Calculated properties

* Ge(111) with each top-layer Ge atom bearing one H, reaction Ge-H* + AlMe3 → Ge-AlMe2* + CH4 (ligand exchange on a hydrogen-ended surface), 1.25 nm² simulation cell: transition-state theory on HSE06-D3(BJ)//r²SCAN+rVV10 (remark: not checked against measurements) log10 of the reaction rate per free site in s⁻¹ from the gas at 1 Torr and 100 °C -4.5, log10 of the reaction rate per free site in s⁻¹ from the gas at 1 Torr and 200 °C -3.5, log10 of the reaction rate per free site in s⁻¹ from the gas at 1 Torr and 300 °C -2.9, log10 of the reaction rate per free site in s⁻¹ from the gas at 1 Torr and 400 °C -2.4, log k (base 10, s⁻¹) referenced to the adsorbed state, T = 100 °C 0.1, log k (base 10, s⁻¹) referenced to the adsorbed state, T = 200 °C 2.5
* α-cristobalite SiO2(101) surface with 4.9 single silanol groups/nm², reaction O-SiH(NMe2)2* + H2O → O-Si(NMe2)2(OH)* + H2 (co-reactant's ligand exchange; following O-H* + SiH(NMe2)3 → O-SiH(NMe2)2* + HNMe2; the grafted Si is bonded to one O of the surface), computational cell spanning 1.63 nm^2: transition-state theory on HSE06-D3(BJ)//r²SCAN+rVV10 with a CCSD(T) cluster correction (remark: r2SCAN+rVV10 missed its lab check on barriers; a higher saddle may lie on the way) log10 of the reaction rate per free site (s⁻¹) from the gas phase at 1 Torr and 100 °C -15.9, log10 of the reaction rate per free site (s⁻¹) from the gas phase at 1 Torr and 200 °C -12.3, log10 of the reaction rate per free site (s⁻¹) from the gas phase at 1 Torr and 300 °C -9.9, log10 of the reaction rate per free site (s⁻¹) from the gas phase at 1 Torr and 400 °C -8.2, decadic logarithm of the unimolecular rate constant (s⁻¹) for reaction of the adsorbed complex at 100 °C -13.4, decadic logarithm of the unimolecular rate constant (s⁻¹) for reaction of the adsorbed complex at 200 °C -8.1
* β-Si3N4(0001) with 6.0 F and 6.0 NH per nm², etch step (*N)2(*NH)SiF + FNO(g) → (*N)2SiF2 + *NH(NO) (FNO breaking the Si-N back bond (to *NH)), 1.50 nm² cell: transition-state theory on RPBE//r²SCAN+rVV10 (remark: r2SCAN+rVV10 missed its lab check on barriers; a lower path may exist) log10 of the reaction rate per free site in s⁻¹ from the gas phase at 1 Torr and 25 °C -33.8, log10 of the reaction rate per free site in s⁻¹ from the gas phase at 1 Torr and 250 °C -19.2, log10 of the reaction rate per free site in s⁻¹ from the gas phase at 1 Torr and 600 °C -11.3
* (2×1) Si(100) with one fluorine atom chemisorbed on each atom of the surface dimers, etch step (*Si)2(*SiF)SiF + CF2(g) → (*Si)(*SiF)SiF-CF2-*Si (CF2 inserting into the Si-Si back bond), lateral cell size: 1.18 nm²: transition-state theory on RPBE//r²SCAN+rVV10 (remark: r2SCAN+rVV10 missed its lab check on barriers; a barrierless path may exist; a lower path may exist) log10 of the reaction rate per free site in s⁻¹ from the gas phase at 1 Torr and 25 °C -12.4, log10 of the reaction rate per free site in s⁻¹ from the gas phase at 1 Torr and 250 °C -6.7, log10 of the reaction rate per free site in s⁻¹ from the gas phase at 1 Torr and 600 °C -3.6
* hydroxylated α-Al2O3(0001) slab carrying 15.3 bridging OH groups per square nanometre, reaction O-ZnEt* + H2O → O-Zn(OH)* + C2H6 (co-reactant's ligand exchange; following O-H* + ZnEt2 → O-ZnEt* + C2H6; the grafted Zn is bonded to one O and two OH of the surface), computational cell spanning 1.37 nm^2: transition-state theory on RPBE//r²SCAN+rVV10 (remark: r2SCAN+rVV10 missed its lab check on barriers; the reference surface relaxed to a lower form) log10 of the reaction rate per free site (s⁻¹) from the gas phase at 1 Torr and 100 °C -12.0, log10 of the reaction rate per free site (s⁻¹) from the gas phase at 1 Torr and 200 °C -8.9, log10 of the reaction rate per free site (s⁻¹) from the gas phase at 1 Torr and 300 °C -6.8, log10 of the reaction rate per free site (s⁻¹) from the gas phase at 1 Torr and 400 °C -5.4, decadic logarithm of the unimolecular rate constant (s⁻¹) for reaction of the adsorbed complex at 100 °C -4.5, decadic logarithm of the unimolecular rate constant (s⁻¹) for reaction of the adsorbed complex at 200 °C -0.9
* fluorinated bixbyite In2O3(111), with 3.4 F per nm², ligand transfer F* + SiBr4 → Br* + SiFBr3, which hands Br to a top In atom (originally bonded to 3 O and 3 F), 1.78 nm² cell: transition-state theory on rev-vdW-DF2//r²SCAN+rVV10 (remark: r2SCAN+rVV10 missed its lab check on barriers; a higher saddle may lie on the way; a lower path may exist; the barrier may be largely the molecule's release from another site) log10 of the reaction rate per free site (s⁻¹) from the gas at 1 Torr and 150 °C -4.5, log10 of the reaction rate per free site (s⁻¹) from the gas at 1 Torr and 250 °C -3.6, log10 of the reaction rate per free site (s⁻¹) from the gas at 1 Torr and 350 °C -2.9
* (2×2) reconstruction of clean InP(111)A, reaction Ga(CH3)3(g) → Ga(CH3)2* + CH3* (dissociative adsorption; Ga(CH3)2 goes to the P atom and CH3 to the In atom) at two bonded surface atoms (bare In and bare P), 1.80 nm² simulation cell: transition-state theory on HSE06-D3(BJ)//r²SCAN+rVV10 (remark: r2SCAN+rVV10 missed its lab check on barriers) log10 of the reaction rate per free site in s⁻¹ from the gas at 1 Torr and 400 °C 4.4, log10 of the reaction rate per free site in s⁻¹ from the gas at 1 Torr and 550 °C 3.5, log10 of the reaction rate per free site in s⁻¹ from the gas at 1 Torr and 700 °C 2.9, log k (base 10, s⁻¹) referenced to the adsorbed state, T = 400 °C 10.3, log k (base 10, s⁻¹) referenced to the adsorbed state, T = 550 °C 10.6, log k (base 10, s⁻¹) referenced to the adsorbed state, T = 700 °C 10.7